compound; space group; theory; result
C₂₀H₂₂N₂O₁₀; P-1, triclinic; HSE; "calculated direct band gap 3.23 eV; calculated E_g^SOC 3.15 eV"
CuLaY; I4mm, tetragonal; r²SCAN; "mean atoms-in-molecules (AIM) basin volume for La 30.7 Å^3; mean atoms-in-molecules (AIM) basin volume for Y 23.6 Å^3; mean atoms-in-molecules (AIM) basin volume for Cu 27.7 Å^3"
Be₈K₆O₁₁; P-1, triclinic; r²SCAN; calculated direct band gap 4.18 eV
MgAu2Ge; P21/m; r²SCAN; "mean atoms-in-molecules (AIM) basin volume for Mg 6.1 Å^3; mean atoms-in-molecules (AIM) basin volume for Au 25.0 Å^3; mean atoms-in-molecules (AIM) basin volume for Ge 17.1 Å^3"
Ac₂AgO₈Pu; P-1, triclinic; r2SCAN shifted to the HSE06 gap; "index of refraction at 41° to the a-axis for a wavelength of 589 nm 2.13; n (λ = 589 nm, E at 26° to c) 2.58; refractive index at 589 nm in a direction 50° from the b axis 2.67"
AuC₃Ti₄; P6₃/mmc, hexagonal; r²SCAN; ρλ product along the least favorable axis 19.0 ×10⁻¹⁶ Ω m²
HfZrSbP; P-3m1; r²SCAN; enthalpy of formation -1.2 eV/atom
MgRhGe; Pnma; r²SCAN; "intraband plasma frequency 4.30 eV; rms Fermi velocity ⟨v_F²⟩^(1/2) 5.55 ×10⁵ m/s; ρ·λ 15.5 ×10⁻¹⁶ Ω m²; plasma frequency along the direction where it is lowest 3.35 eV; largest principal plasma frequency 5.41 eV; ρλ product along the best axis 10.2 ×10⁻¹⁶ Ω m²"
RhRuScZr; F-43m, cubic; r²SCAN; "unscreened Drude ħω_p 3.79 eV; energy of the lowest-lying plasmon 12.49 eV; solar absorptivity of the opaque material 43 %; daylight transmittance of a 10 nm film 30 %; interband ε_2 averaged over 800–2500 nm 46"
Cl₆Fr₂RbTl; Fm-3m, cubic; r2SCAN+rVV10; electron band mass 0.63 m_0
AgAlGa₃; P6₃mc, hexagonal; r²SCAN; "volume-specific absorption cross-section σ_abs/V of a small sphere in H₂O (400–700 nm) 3.0 μm²/μm³; volume-specific absorption cross-section σ_abs/V of a small sphere in H₂O (700–1350 nm) 0.88 μm²/μm³"
In₂Li₂Se₆Si; Cc, monoclinic; r2SCAN+rVV10 shifted to the HSE06 gap; "refractive index in the long-wavelength limit 2.41; electronic dielectric constant 5.82; index of refraction at 589 nm 2.57; long-wavelength birefringence 0.059; birefringence at 589 nm 0.079; threshold energy for direct absorption of 1 per micrometer 2.72 eV"